r2SCAN predicts that Ni2AuCu (100) in No. 119 (d_slab = 7.3 Å) (remark: doubtful) has a surface energy σ of 1.79 J/m².
vdW-DF2 predicts that a cobalt-for-indium substitution (Co_In) (site 1 of 2) in indium(III) antimonide-IV in No. 63 (1/12 substitution) (remark: doubtful: it includes the strain energy of another functional's geometry) has an energy of substitution of 1.02 eV.
PBEsol predicts that Gd7O12 in No. 148 has a largest atomic spin magnetic moment of 6.777 Bohr magnetons.
r²SCAN+SOC gives Mg8Bi (100) in No. 139 (d_slab = 14.6 Å) an electronic density of states near the Fermi level (within about 0.2 eV) of 0.390 states/eV per atom.
r2SCAN gives CuInSn in No. 216 a lattice parameter a of 6.349 angstrom, a ρ_calc of 7.711 g/cm3, a nearest-neighbor distance averaged over all atoms of 2.749 angstrom and a smallest interatomic separation of 2.749 angstrom.
r2SCAN predicts that the neutral lanthanum self-interstitial (La_i) in La3Pt2Cu2Ge4 in No. 71 (33-atom supercell, elemental reference states) has an energy of formation of 2.66 eV.
HSE06 gives WRuCu2Al6 in No. 38 an electronic density of states near the Fermi level (within about 0.2 eV) of 0.319 states/eV per atom.
PBEsol predicts that the (100) surface of KPbF2Br in Cmcm (8.9 Å film) has a calculated VBM–CBM gap of 3.95 eV.
r²SCAN+rVV10 gives ZrCoSi (010) in No. 62 (d_slab = 7.6 Å) a calculated VBM–CBM gap of 0.00 eV.
PET-OMat-S (machine-learned potential) predicts that the (10-10) surface of La3Rh2NiSn3 in P-62m (6.5 Å film) has a surface energy σ of 0.90 J/m².
PET-OMat-S (machine-learned potential) gives a tungsten-for-niobium substitution (W_Nb) (next to 2 Hf, 10 Nb and 2 Ti) in ordered Hf0.5Ti0.5Nb3 in No. 65 (1/24 substitution) an energy of substitution of 0.04 eV.
HSE06 predicts that the (110) surface of WRu2Zn in Fm-3m (8.6 Å film) (remark: doubtful: it includes the strain energy of another functional's geometry) has a surface energy σ of 2.95 J/m².
r2SCAN predicts that KLuO2 (11-20) in No. 194 (d_slab = 8.4 Å) has an ionisation energy of 3.15 eV.
HSE06 gives a neutral Co vacancy in Y2CoNiO6 in R-3 (40-atom cell) a calculated HOMO-LUMO gap of 0.000 eV, a net spin magnetic moment per cell of 7 Bohr magnetons and a largest atomic spin magnetic moment of 1.620 Bohr magnetons.
r2SCAN gives Au6CuAl2 (001) in No. 69 (d_slab = 6.2 Å) a nearest-neighbor distance averaged over all atoms of 2.664 angstrom, a film thickness measured between the outermost atomic centers of 4.152 angstrom and a smallest interatomic separation of 2.650 angstrom.
HSE06 gives an antimony-for-silicon substitution (Sb_Si) in WTi2C2Si in No. 194 (1/8 substitution) an electronic density of states near the Fermi level (within about 0.4 eV) of 0.344 states/eV per atom.